{"compound": "Ge2As2Te5", "space_group": "P3m1", "system": "P3m1 atomic arrangement with 29% mixed pairs", "method": "MACE-MPA-0 (machine-learned potential)", "remark": "doubtful: it includes the strain energy of another functional's geometry", "ΔE relative to the P-3m1 ordered structure (29% unlike pairs) [meV per atom]": -0.793}
{"compound": "Ge2V2Te5", "space_group": "P3m1", "method": "vdW-DF-C09", "remark": "doubtful: it includes the strain energy of another functional's geometry", "ΔE relative to the P-3m1 ordered structure (29% unlike pairs) [meV per atom]": -13.44}
{"compound": "Ge2Sc2Te5", "space_group": "P3m1", "method": "optB88-vdW", "remark": "doubtful: it includes the strain energy of another functional's geometry", "ΔE relative to the P-3m1 ordered structure (29% unlike pairs) [meV per atom]": 2.089}